Task: estimate the DFT-r2SCAN result for trigonal HoGdO2Se (P3m1).
Answer: occupation n_2p per O atom 4.9, centre of gravity of the occupied O 2p states with respect to the top of the valence band -3.37 eV, occupation n_4p per Se atom 4.7 and centre of gravity of the occupied Se 4p states with respect to the top of the valence band -1.80 eV

Q: What does DFT-r2SCAN give for LiY3GeS7 (P63)?
A: The occupation n_4d per Y atom is 1.7, the occupation n_4s per Ge atom is 1.2, the centre of gravity of the occupied Ge 4s states with respect to the top of the valence band is -9.94 eV, the occupation n_4p per Ge atom is 2.2, the occupation n_3p per S atom is 4.7 and the centre of gravity of the occupied S 3p states with respect to the top of the valence band is -2.09 eV.

Task: estimate the r2SCAN+rVV10 result for monoclinic BiZnRb2H (P21/m).
Answer: occupation n_4p per Rb atom 6.0, centre of gravity of the occupied Rb 4p states with respect to the top of the valence band -11.91 eV, occupation n_3d per Zn atom 10, centre of gravity of the occupied Zn 3d states with respect to the top of the valence band -6.90 eV, occupation n_6s per Bi atom 1.8 and centre of gravity of the occupied Bi 6s states with respect to the top of the valence band -9.79 eV

Task: estimate the DFT-r2SCAN result for tetragonal Sn4Pd15V (P4/mmm).
Answer: occupation n_3d per V atom 3.6, occupied V 3d band centre relative to E_F -1.95 eV, occupation n_4d per Pd atom 9.3, occupied Pd 4d band centre relative to E_F -2.92 eV, occupation n_5s per Sn atom 1.4 and occupied Sn 5s band centre relative to E_F -7.69 eV

Q: What does DFT-r2SCAN give for Ag2SnTeO6 (C2/m)?
A: The occupation n_4d per Ag atom is 9.9, the centre of gravity of the occupied Ag 4d states with respect to the top of the valence band is -1.25 eV, the occupation n_5s per Sn atom is 0.6, the centre of gravity of the occupied Sn 5s states with respect to the top of the valence band is -7.95 eV, the occupation n_5p per Sn atom is 0.9 and the centre of gravity of the occupied Sn 5p states with respect to the top of the valence band is -5.68 eV.

Q: What does DFT-r2SCAN give for trigonal CsSbTeO6 (P312)?
A: The occupation n_5p per Cs atom is 6.0, the centre of gravity of the occupied Cs 5p states with respect to the top of the valence band is -5.02 eV, the occupation n_5s per Sb atom is 0.7, the centre of gravity of the occupied Sb 5s states with respect to the top of the valence band is -7.49 eV, the occupation n_5p per Sb atom is 1.1 and the centre of gravity of the occupied Sb 5p states with respect to the top of the valence band is -3.96 eV.

Task: estimate the r2SCAN+rVV10 result for orthorhombic CdN4H12B6O10 (Fdd2).
Answer: occupation n_4d per Cd atom 10, centre of gravity of the occupied Cd 4d states with respect to the top of the valence band -6.06 eV, occupation n_2p per B atom 1.1, centre of gravity of the occupied B 2p states with respect to the top of the valence band -5.35 eV, occupation n_2p per O atom 4.9 and centre of gravity of the occupied O 2p states with respect to the top of the valence band -3.10 eV

Q: What does DFT-r2SCAN give for orthorhombic TiLu2O5 (Pnma)?
A: The occupation n_5d per Lu atom is 1.2, the centre of gravity of the occupied Lu 5d states with respect to the top of the valence band is -2.83 eV, the occupation n_4f per Lu atom is 14, the centre of gravity of the occupied Lu 4f states with respect to the top of the valence band is -1.78 eV, the occupation n_3d per Ti atom is 1.9 and the centre of gravity of the occupied Ti 3d states with respect to the top of the valence band is -3.18 eV.